First-principles data

Compound	Space group	Method	Result
calcium copper tin sulfide CaCuSnS2	No. 129	r2SCAN	E_f -0.9 eV/atom
LiAlH4 (LAH)	No. 14	diffusion Monte Carlo on cohesion (with LDA's fixed nodes)	diffusion Monte Carlo cohesive energy 2.66 eV/atom